Calculated properties

1. tetragonal AgLiMnAsTe₄ (I-4): AM05 (remark: doubtful: it includes the strain energy of another functional's geometry) energy of mixing ΔE_mix (reference states: AgLi₂AsTe₄ and AgMn₂AsTe₄, both in space group I-42m) -43.73 meV per atom